DFT results

We ran r2SCAN on HSE06 geometries on a complex of a C dopant on an Al site and an Y dopant on an Al site in alpha-Al2O3 (space group R-3c, No. 167) (charge 0, spin 1/2, about C1 symmetry, nucleus: O with 1 C at 1.39 Å and 3 Al at 1.99 to 2.20 Å, 1.39 Å from the atom with the most spin) (remark: in a test radical the isotropic part was over 25% off the all-electron value) and found that its isotropic hyperfine parameter a for ¹⁷O is -23.4 MHz and its uniaxial hyperfine constant b of the oxygen-17 nucleus (A∥ = a + 2b) is -13.8 MHz.
We ran DD-PBE0 on HSE06 geometries on Mg on Hf's site next to interstitial Li in monoclinic HfO2 (space group P21/c) (charge 0, spin 1/2, about C1 symmetry, nucleus: O with 1 Li at 2.01 Å, 2 Hf at 2.03 to 2.13 Å and 1 Mg at 2.07 Å, 2.68 Å from the atom with the most spin) (remark: this charge is never the stable one) and found that its isotropic hyperfine parameter a for ¹⁷O is -7.63 MHz, its uniaxial hyperfine constant b of the oxygen-17 nucleus (A∥ = a + 2b) is -6.93 MHz and its integrated spin magnetization in the atom's Voronoi volume is 0.040 electrons.
When Sr on La's site next to interstitial H in hexagonal La2O3 (space group P-3m1) (charge -1, spin 1/2, about Cs symmetry, nucleus: O with 4 La at 2.34 to 2.45 Å and 1 H at 2.50 Å, 2.5 Å from the atom with the most spin, mean of 3 alike) is calculated with PBEsol on HSE06 geometries (remark: this charge is never the stable one), the isotropic hyperfine parameter a for ¹⁷O is -7.00 MHz, the uniaxial hyperfine constant b of the oxygen-17 nucleus (A∥ = a + 2b) is -9.05 MHz, the quadrupolar coupling constant χ of oxygen-17 is -0.48 MHz and the integrated spin magnetization in the atom's Voronoi volume is 0.055 electrons.
We ran PBEsol on HSE06 geometries on a complex of an In dopant on a Sn site and a Nb dopant on a Sn site in rutile SnO2 (charge +1, spin 1/2, about Cs symmetry, nucleus: O with 2 Sn at 2.16 to 2.18 Å and 1 In at 2.28 Å, with the most spin) and found that its isotropic hyperfine parameter a for ¹⁷O is -16.1 MHz, its uniaxial hyperfine constant b of the oxygen-17 nucleus (A∥ = a + 2b) is -60.3 MHz, its quadrupolar coupling constant χ of oxygen-17 is -2.38 MHz and its integrated spin magnetization in the atom's Voronoi volume is 0.424 electrons.
When a complex of a La dopant on a Hf site and a W dopant on a Hf site in ordered Hf0.5Zr0.5O2 (space group Pc, No. 7) (polar orthorhombic phase, Hf and Zr in alternate (001) planes, charge -1, spin 1, about C1 symmetry, nucleus: O with 1 W at 2.07 Å, 1 Hf at 2.14 Å and 1 Zr at 2.15 Å, 2.07 Å from the atom with the most spin) is calculated with PBEsol on HSE06 geometries, the isotropic hyperfine parameter a for ¹⁷O is 2.39 MHz, the uniaxial hyperfine constant b of the oxygen-17 nucleus (A∥ = a + 2b) is 1.83 MHz and the integrated spin magnetization in the atom's Voronoi volume is 0.070 electrons.
When a Cr dopant on a Ti site in rutile TiO2 (charge -1, spin 3/2, about D2h symmetry, nucleus: O with 2 Ti at 1.89 to 1.94 Å and 1 Cr at 1.98 Å, 1.98 Å from the atom with the most spin, mean of 4 alike) is calculated with PBEsol on HSE06 geometries, the isotropic hyperfine parameter a for ¹⁷O is 2.36 MHz, the uniaxial hyperfine constant b of the oxygen-17 nucleus (A∥ = a + 2b) is 1.23 MHz, the quadrupolar coupling constant χ of oxygen-17 is 1.65 MHz and the integrated spin magnetization in the atom's Voronoi volume is 0.020 electrons.
We ran r2SCAN on HSE06 geometries on a complex of a F dopant on an O site and an O-site vacancy in zircon-type HfSiO4 (charge 0, spin 1/2, about Cs symmetry, nucleus: O with 1 Si at 1.63 Å and 2 Hf at 2.12 to 2.25 Å, 3.03 Å from the atom with the most spin, mean of 2 alike) (remark: this charge is never the stable one; in a test radical the isotropic part was over 25% off the all-electron value) and found that its isotropic hyperfine parameter a for ¹⁷O is -31.1 MHz and its uniaxial hyperfine constant b of the oxygen-17 nucleus (A∥ = a + 2b) is -6.46 MHz.
We ran PBEsol on HSE06 geometries on a Ti dopant on an Y site in C-type Y2O3 (charge 0, spin 1/2, on the Y site with 6 O at a mean 2.28 Å, about S6 symmetry, nucleus: O with 1 Ti at 2.15 Å and 3 Y at 2.28 to 2.32 Å, 2.15 Å from the atom with the most spin, mean of 6 alike) and found that its isotropic hyperfine parameter a for ¹⁷O is 1.35 MHz, its uniaxial hyperfine constant b of the oxygen-17 nucleus (A∥ = a + 2b) is -2.15 MHz, its quadrupolar coupling constant χ of oxygen-17 is -1.44 MHz and its integrated spin magnetization in the atom's Voronoi volume is 0.016 electrons.
We ran DD-PBE0 on HSE06 geometries on a complex of a N dopant on an O site and a Na interstitial in α-quartz SiO2 (space group P3221, No. 154) (charge +1, spin 1/2, about C1 symmetry, nucleus: O with 2 Si at 1.60 to 1.61 Å, 2.69 Å from the atom with the most spin) and found that its isotropic hyperfine parameter a for ¹⁷O is -3.25 MHz, its uniaxial hyperfine constant b of the oxygen-17 nucleus (A∥ = a + 2b) is -3.17 MHz, its quadrupolar coupling constant χ of oxygen-17 is -5.45 MHz and its integrated spin magnetization in the atom's Voronoi volume is 0.015 electrons.
We ran HSE on a complex of a Be dopant on a Ga site and a Si dopant on a Ga site in monoclinic Ga2O3 (charge +1, spin 1/2, on the Ga site with 4 O at a mean 1.84 Å and the Ga site with 4 O at a mean 1.84 Å, about Cs symmetry, nucleus: O with 1 Be at 2.04 Å and 2 Ga at 2.06 Å, with the most spin) and found that its isotropic hyperfine parameter a for ¹⁷O is -51.2 MHz, its uniaxial hyperfine constant b of the oxygen-17 nucleus (A∥ = a + 2b) is -134 MHz, its quadrupolar coupling constant χ of oxygen-17 is -14.2 MHz, its asymmetry parameter of the electric-field-gradient (EFG) tensor is 0.00, its integrated spin magnetization in the atom's Voronoi volume is 0.919 electrons and its integrated s spin density inside the atomic PAW sphere is 0.013 electrons.
When Sc on Zr's site next to a vacancy of O in monoclinic ZrO2 (space group P21/c) (charge +2, spin 1/2, on the O site with 3 Zr at a mean 2.09 Å, about C1 symmetry, nucleus: O with 1 Sc at 2.17 Å and 2 Zr at 2.22 to 2.36 Å, with the most spin) is calculated with PBEsol on HSE06 geometries, the isotropic hyperfine parameter a for ¹⁷O is -21.9 MHz, the uniaxial hyperfine constant b of the oxygen-17 nucleus (A∥ = a + 2b) is -82.8 MHz, the quadrupolar coupling constant χ of oxygen-17 is -8.59 MHz and the integrated spin magnetization in the atom's Voronoi volume is 0.558 electrons.
We ran DD-PBE0 on HSE06 geometries on Ni on Ti's site in tetragonal SrTiO3 (space group I4/mcm) (charge -1, spin 1/2, about C1 symmetry, nucleus: O with 1 Ti at 1.84 Å, 1 Ni at 2.05 Å and 4 Sr at 2.66 to 2.76 Å, 2.05 Å from the atom with the most spin, mean of 2 alike) (remark: some of the distortion may be the host's own) and found that its isotropic hyperfine parameter a for ¹⁷O is -64.5 MHz, its uniaxial hyperfine constant b of the oxygen-17 nucleus (A∥ = a + 2b) is -12.5 MHz, its quadrupolar coupling constant χ of oxygen-17 is -1.58 MHz and its integrated spin magnetization in the atom's Voronoi volume is 0.072 electrons.
When a complex of an Ag dopant on a Zn site and a Li interstitial in ZnO (charge +1, spin 1/2, about Cs symmetry, nucleus: O with 3 Zn at 1.96 to 2.03 Å and 1 Ag at 2.04 Å, 2.04 Å from the atom with the most spin) is calculated with r2SCAN on HSE06 geometries (remark: in a test radical the isotropic part was over 25% off the all-electron value), the isotropic hyperfine parameter a for ¹⁷O is -24.4 MHz and the uniaxial hyperfine constant b of the oxygen-17 nucleus (A∥ = a + 2b) is -24.7 MHz.
When a Nb dopant on a Mg site in MgO (charge +2, spin 1/2, about D4h symmetry, nucleus: O with 1 Nb at 2.00 Å and 5 Mg at 2.18 to 2.27 Å, 2.0 Å from the atom with the most spin, mean of 2 alike) is calculated with HSE, the isotropic hyperfine parameter a for ¹⁷O is 2.00 MHz, the uniaxial hyperfine constant b of the oxygen-17 nucleus (A∥ = a + 2b) is -0.86 MHz, the quadrupolar coupling constant χ of oxygen-17 is 0.49 MHz, the asymmetry parameter of the electric-field-gradient (EFG) tensor is 0.00, the integrated spin magnetization in the atom's Voronoi volume is -0.004 electrons and the local p-channel spin population (PAW-sphere projection) is -0.012 electrons.
When Mg on Ge's site in alpha-quartz GeO2 (space group P3121) (charge -1, spin 1/2, about C2 symmetry, nucleus: O with 1 Ge at 1.74 Å and 1 Mg at 1.96 Å, with the most spin, mean of 2 alike) is calculated with r2SCAN on HSE06 geometries (remark: in a test radical the isotropic part was over 25% off the all-electron value), the isotropic hyperfine parameter a for ¹⁷O is -55.9 MHz and the uniaxial hyperfine constant b of the oxygen-17 nucleus (A∥ = a + 2b) is -71.1 MHz.
We ran r2SCAN on HSE06 geometries on a complex of a S dopant on a C site and an O interstitial in 4H-SiC (4H polytype, charge +1, spin 1/2, on the quasi-cubic site of C, about C1 symmetry, nucleus: O with 3 Si at 1.67 to 1.78 Å, part of the defect, 2.1 Å from the atom with the most spin) (remark: this charge is never the stable one; in a test radical the isotropic part was over 25% off the all-electron value) and found that its isotropic hyperfine parameter a for ¹⁷O is -92.6 MHz and its uniaxial hyperfine constant b of the oxygen-17 nucleus (A∥ = a + 2b) is -20.0 MHz.